the gas-phase reaction Ti(OMe)3(OtBu) → Ti(OMe)2(OtBu) + OMe by a collision-limit estimate on PBE0-D3(BJ) (remark: not checked against measurements) => log10 of the upper-bound first-order rate constant (s⁻¹) in the high-pressure limit at 200 °C -21.5, log10 of the upper-bound first-order rate constant (s⁻¹) in the high-pressure limit at 300 °C -14.2, log10 of the upper-bound first-order rate constant (s⁻¹) in the high-pressure limit at 400 °C -9.2
pristine α-Al2O3(0001), surface Al atom (bonded to 3 O, and to N of the adsorbate; 0.3 Å above the adsorbate-free surface's top heavy atom; one of 2 alike) beside intact adsorbed SiH(NMe2)3, adsorbate coverage of 0.73 per nm² by PBEsol ΔSCF on r2SCAN+rVV10 geometries (remark: its lab check passed, but had no case like this; its calibration, in a metal, may not carry over) => Al 2p3/2 XPS peak position on a binding-energy scale zeroed at the adsorbate-free surface's vacuum level and calibrated with one measured line 78.24 eV
bare β-Si3N4(0001), surface N atom (bonded to N and 2 Si; 0.1 Å below the adsorbate-free surface's top heavy atom) beside reacted O3 (split into O (on Si) and O2 (on N and Si)), coverage 0.67 per nm² by r2SCAN on r2SCAN+rVV10 geometries (remark: the surface is metastable, as it has a lower form; other products may be lower) => ground-state Bader charge of N -0.93 e
amorphous In-Ga-O with In:Ga = 3:1, O atom (bonded to 2 In and 1 Ga; 1.97 Å from the defect) at an O vacancy holding one H (charge -1; as H on metal; the missing O was bonded to 1 In and 2 Ga; nearest metals Ga at 1.8 Å, In at 2.0 Å, Ga at 2.7 Å, Ga at 3.0 Å and Ga at 3.5 Å) by LAK on r2SCAN geometries (remark: such values missed their lab check; a learned potential made the glass; it may ionize in a larger cell; metals trap two of the electrons, and in HSE06 such forms are almost never as stable as charge +1) => C_Q (e²qQ/h) of ¹⁷O 5.06 MHz
CoH2 + F⁺ dissociation channel of the isolated, rearranged CoH2F⁺ ion by ωB97M-V//ωB97X-D3(BJ) (remark: not checked against measurements) => dissociation energy at 0 K 13.58 eV
hexagonal Li2CuAs (space group P63/mmc, No. 194), relaxed using the r2SCAN functional by DFT (r2SCAN) => ballistic conductance per unit area across the (0001) plane 0.0547 ×10¹⁵ S/m², ballistic conductance per unit area across the (10-10) plane 0.141 ×10¹⁵ S/m², ballistic conductance per unit area across the (11-20) plane 0.142 ×10¹⁵ S/m², ballistic conductance per unit area across the (10-11) plane 0.133 ×10¹⁵ S/m²
polar o-phase (Pca21) HfO2 (001) film with 6 layers of metal ions and vacuum on both sides, 2 H2O added per 26 Å² cell on each of the two surfaces, polar c axis, (+) and (−) faces those of the as-cut slab by r2SCAN+rVV10 (remark: not checked against measurements; the film left that phase as it relaxed, and what it became depends on the search) => effective coordination number (ECN) in cation layer 1, counting from the positively polarised face 6.8, effective coordination number (ECN) in cation layer 2, counting from the positively polarised face 6.8, effective coordination number (ECN) in cation layer 3, counting from the positively polarised face 6.8, effective coordination number (ECN) in cation layer 4, counting from the positively polarised face 6.8, effective coordination number (ECN) in cation layer 5, counting from the positively polarised face 6.8, effective coordination number (ECN) in cation layer 6, counting from the positively polarised face 6.8
CaF2-type nickel disilicide, Cd on the Ni site (CdNi) by DFT (r2SCAN) (remark: not checked against measurements) => relaxation volume ΔV_rel 22.8 Å³, dE_f/dε for biaxial strain in the (001) plane, tension positive -141 meV/%, formation energy change per unit tensile strain under [100] uniaxial stress -42 meV/%
Ga-substituted wurtzite Al0.75Sc0.25N (16.7% cation-site substitution), (0001)-oriented film at +2% biaxial strain, single Al28Sc12Ga8N48 special quasirandom structure, monodomain by r2SCAN+rVV10 (remark: not checked against measurements) => e33 piezoelectric coefficient 2.60 C m⁻², e31 piezoelectric coefficient -0.59 C m⁻², e15 piezoelectric coefficient -0.15 C m⁻², e31,eff of a substrate-clamped thin film -2.06 C m⁻²
gas-phase dissociative electron attachment e⁻ + CoMe2 → CoMe⁻ + CH3 by PBE0-D3(BJ)//ωB97X-D3(BJ) (remark: not checked against measurements; a ground state's spin is unsure) => 0 K thermochemical limit for the reaction 1.50 eV
the reaction Al(N(CH3)2)3Cl* → Al(N(CH3)2)3* + Cl* on Al/Ir-terminated IrAl(110) by harmonic transition-state theory on RPBE//rev-vdW-DF2 => log10 of the forward rate constant in s⁻¹ at 200 °C 4.1, log10 of the forward rate constant in s⁻¹ at 300 °C 5.7, log10 of the forward rate constant in s⁻¹ at 400 °C 6.9, log10 of the backward rate constant in site⁻¹ s⁻¹ at 300 °C and unit coverages -1.4
C2H5* → C2H4* + H* on the Al-terminated Al3Ta(110) surface by r2SCAN+rVV10//rev-vdW-DF2 (remark: the same calculation in rev-vdW-DF2 missed its lab check) => E_TS − E_IS, with the adsorbed reactant as initial state 1.37 eV
otherwise H-covered Si(001) with a (2×1) reconstruction, reaction H2Se(g) → SeH* + H* (dissociative adsorption) at the two atoms of one dimer (bare Si and bare Si), 2.36 nm² supercell by r2SCAN+rVV10 => d_Se-Si (new bond, final state) 2.30 Å, d_H-Si (new bond, final state) 1.49 Å
reaction GaCl3(CO)(g) → GaCl3(g) + CO(g) by CCSD(T)//ωB97X-D3(BJ) (remark: not checked against measurements) => energy required to break the bond at T = 0 K 0.30 eV
hexagonal lanthana (space group P-3m1, No. 164), vacancy–vacancy complex (VO–VO), charge -2, spin 1, on the O site with 6 La at a mean 2.73 Å and the O site with 4 La at a mean 2.39 Å, about Cs symmetry, nucleus: La with 6 O at 2.35 to 2.77 Å, 3.74 Å from the atom with the most spin by hybrid DFT (HSE06) (remark: hardly checked against measurements for such a metal; the orbital term is left out, and may be large; the isotropic part lacks core polarization) => smallest-magnitude principal value of the HFC tensor A(¹³⁹La) 51.5 MHz, ¹³⁹La A-tensor principal component (intermediate in magnitude) 52.8 MHz, eigenvalue of the ¹³⁹La hyperfine interaction tensor with the largest absolute value 75.5 MHz
SiO2 on Si(110), Si atom (bonded to 3 Si at 2.36 to 2.51 Å; 2.1 Å from the defect's centre; 4.4 Å into the Si from the interface) at a Si vacancy (charge 0; 4.8 Å into the Si from the interface) in a stack by HSE06 ΔSCF (remark: atoms' shifts narrowly missed their lab check; one small model of the interface; the frozen core made Si's shifts 12% too large in test molecules) => Si 2p CLS vs. the same atom with the defect absent 0.24 eV
a-In–Ga–Zn–O with cation ratio In:Ga:Zn = 1:1:4, Zn atom (with a share of the trapped electrons; neighbours O at 1.99, 1.99 and 2.01 Å; nearest metal Zn at 2.64 Å; 1.71 Å from the defect) at an O vacancy (charge 0; the missing O was bonded to 4 Zn; nearest metals Zn at 1.7 Å, Zn at 1.8 Å, Zn at 2.0 Å, Zn at 2.1 Å and Zn at 2.8 Å) by HSE06 ΔSCF on r2SCAN geometries (remark: not checked against measurements; a learned potential made the glass) => Zn 2p chemical shift in binding energy, referenced to the average of all Zn sites in the defect-free film -0.11 eV
the reactant complex of the gas-phase ligand exchange TaI5 + Al(C2H5)3 → Ta(C2H5)I4 + Al(C2H5)2I, singlet by ωB97X-D3(BJ) => Al–I distance (bond formed in the reaction) 2.81 Å, Mayer bond order of the Al–I bond formed in the reaction 0.39
reaction H2* → 2 H* on Si-terminated tetragonal MoSi2(112) precovered with 16.9 F per nm², supercell area of 1.24 nm² by optB88-vdW//rev-vdW-DF2 (remark: the same calculation in rev-vdW-DF2 missed its lab check on clean surfaces' barriers; the surface itself rearranges; the barrier may be too high, as the path starts above the reactants' lowest state; the layer rearranges into a higher form than its reference, and a lower one may exist; may include a further rebuilding of the surface; the saddle is mainly another motion than the bond's breaking) => E_TS − E_IS, with the adsorbed reactant as initial state 1.30 eV, reverse activation energy relative to the separately adsorbed products 1.16 eV
cyclo[C(CH2CH3)CH2CH2CH2CH2CH]* + * → cyclo[C(CH2CH3)CH2CH2CH2CHCH]* + H* over Ru(0001) by RPBE//rev-vdW-DF2 (remark: the reactant is unbound in this method, so this means little) => E_TS − E_IS, with the adsorbed reactant as initial state 0.22 eV
isolated neutral Lu–W diatomic system, state: lowest found, energy reference: free atoms by scalar-relativistic Hartree-Fock (remark: not checked against measurements; lacks spin-orbit coupling, which matters here) => energy relative to the separated atoms at R = 1.8 Å 8.137 eV, energy relative to the separated atoms at R = 2 Å 4.165 eV, energy relative to the separated atoms at R = 2.2 Å 1.986 eV
BaSi (space group Cmcm), r2SCAN structure, axes c < a < b by DFT-PBEsol => mean Fermi velocity v_F 4.22 ×10⁵ m/s
reaction InCl2Br(g) + e⁻ → InCl2(g) + Br⁻(g) by ωB97M-V//ωB97X-D3(BJ) (remark: not checked against measurements) => 0 K thermochemical limit for the reaction -0.10 eV
reactant complex of the gas-phase abstraction Co(tmeda)Cl2 + H → Co(tmeda)Cl + HCl, triplet; tmeda: tetramethylethylenediamine by PBE0-D3(BJ)//ωB97X-D3(BJ) (remark: not checked against measurements) => relative enthalpy at 298 K (vs. separated reactants) -82.2 kJ mol⁻¹
clean Si0.5Ge0.5(001)-2×1, band of the scissor of AsH2 bonded to Si (one mode per cell) at the reacting site after the step AsH3(g) → AsH2* + H* (at the two atoms of one dimer (bare Si and bare Si)), 2.5 nm² cell by r2SCAN+rVV10 (remark: not checked against measurements; this method's intensities are noisy on Si and Ge, and weak ones by twofold or more; the product may have lower forms) => absolute IR intensity A per cell (E-field perpendicular to the surface) 2.5 km/mol
gas-phase reaction Hf(N(CH3)2)3Cp + SiH(NH2)3 → HfH(N(CH3)2)2Cp + Si(NH2)3(N(CH3)2), second reactant: a molecular model of a hydride on nitride; surface modeled: silicon nitride by PBE0-D3(BJ)//ωB97X-D3(BJ) (remark: not checked against measurements) => 298 K reaction enthalpy 16.3 kJ mol⁻¹
4H-silicon carbide (space group P63mc, No. 186), As–vacancy complex (AsSi–VC), hexagonal-site C plus hexagonal-site Si, spin moment 1 μB at q = +2, 0 μB at q = +1 by DD-r2SCAN => offset ΔQ of the potential energy curve minima for charge states +2 and +1 1.42 amu^½ Å, largest single-atom relaxation between charge states +2 and +1 0.13 Å
Y-substituted wurtzite Al0.67Sc0.33N (16.7% cation-site substitution), (0001) film, 0% biaxial strain, one Al24Sc16Y8N48 SQS by r2SCAN+rVV10 => effective coordination number of Al 3.9, d_mean(Al), bond length 1.920 Å, effective coordination number of Sc 4.0, d_mean(Sc), bond length 2.102 Å, effective coordination number of Y 4.1, d_mean(Y), bond length 2.234 Å
amorphous In-Ga-Zn oxide (In:Ga:Zn = 5:1:3), O atom (neighbours Ga at 1.83 Å (which has 5 O), In at 2.10 Å (5 O), In at 2.16 Å (4 O); 3.34 Å from the defect) at an O vacancy (charge 0; the missing O was bonded to 3 In and 1 Zn; nearest metals In at 1.7 Å, In at 1.8 Å, In at 2.7 Å, Zn at 2.7 Å and In at 3.6 Å), 1 eV broadening, energy scale calibrated to ZnO's measured peak by r2SCAN with half a core hole (remark: such values missed their lab check; a learned potential made the glass) => X-ray absorption onset E_onset at the O K edge (0.25 Mb criterion) 531.37 eV, spectral centroid E_c of the oxygen K-edge absorption in the range 528 to 548 eV 538.70 eV, E_peak (O K-edge XAS, peak 1 of 3) 535.5 eV, energy of the 2nd of 3 maxima in the oxygen K-edge X-ray absorption spectrum 538.4 eV, E_peak (O K-edge absorption, peak 3 of 3) 544.4 eV
amorphous Ta2O5 between TiN(001) electrodes with 5.2 more O per nm², N atom (bonded to 6 Ti at 2.09 to 2.13 Å; 4.3 Å into the electrode from the electrode's outer plane) in a stack by DFT (r2SCAN) (remark: one small model of the interface) => ground-state Bader charge of N -1.85 e
Cu3Ti-type Cu3Sn, axes labelled so that a is shorter than b by LAK (remark: not checked against measurements) => ballistic conductance per unit area across the (001) plane 0.732 ×10¹⁵ S/m², ballistic conductance per unit area across the (100) plane 0.737 ×10¹⁵ S/m², ballistic conductance per unit area across the (010) plane 0.804 ×10¹⁵ S/m², ballistic conductance per unit area across the (110) plane 0.798 ×10¹⁵ S/m², ballistic conductance per unit area across the (101) plane 0.779 ×10¹⁵ S/m², ballistic conductance per unit area across the (011) plane 0.758 ×10¹⁵ S/m²
amorphous In-Zn-O with In:Zn = 1:1, O atom (bonded to 2 In and 3 Zn; 3.38 Å from the defect) at an O vacancy (charge 0; the missing O was bonded to 2 In and 1 Zn; nearest metals Zn at 1.7 Å, In at 1.7 Å, In at 2.1 Å, In at 3.2 Å and In at 3.4 Å) by DFT (r2SCAN) (remark: not checked against measurements; a learned potential made the glass; with the core hole its sign may differ) => initial-state O 1s core-level shift (CLS) from the mean O binding energy in the defect-free film 0.09 eV, initial-state chemical shift of the O 1s XPS binding energy from the same atom's defect-free value 0.05 eV